First-principles data

When a surface Zr atom (bonded to 6 O, and to N of the adsorbate; 1.1 Å below the adsorbate-free surface's top heavy atom; one of 4 alike) beside the adsorbed product of the step Hf(NMe2)3* → Hf(NMe2)2* + NMe2* (earlier: Hf(NMe2)4 dissociates at its bond to NMe2) on bare monoclinic ZrO2(-111) (coverage 0.75 per nm²) is calculated with PBEsol ΔSCF on r2SCAN+rVV10 geometries (remark: its lab check passed, but had no case like this; the product may have lower forms; less sure for a transition metal in a compound), the binding energy offset of the zirconium 3d5/2 photoemission peak from the substrate's own peak is -0.15 eV.